{"formula": "3C-SiC (F-43m) with Ti on 3.12% of the C sites (1.5×10²¹ cm⁻³)", "case": "periodic array of neutral dopants, at the undoped r2SCAN lattice, site symmetry 3m, no spin-orbit coupling", "xc": "r²SCAN", "remark": "not checked against measurements", "computed first moment of the second-lowest in-gap impurity band, measured from the VBM [eV]": 1.86, "computed onset of the second-lowest impurity band in the band gap above the VBM [eV]": 1.45, "computed upper edge of the second-lowest dopant-induced band in the band gap above the valence-band maximum [eV]": 2.00, "filled fraction of the second-lowest in-gap dopant band [%]": 100, "second-lowest in-gap impurity-band weight on Ti [%]": 43, "fraction on the neighbours of Ti of the second-lowest impurity band in the gap [%]": 22}